Computed values

formula  symmetry  system  theory  remark  highest Γ-point phonon frequency [1/cm]
ZrCuGa$_{2}$  P4/mmm, tetragonal  at 1.5 GPa  PET-MAD-S 1.6 (machine-learned potential)  without LO-TO splitting  261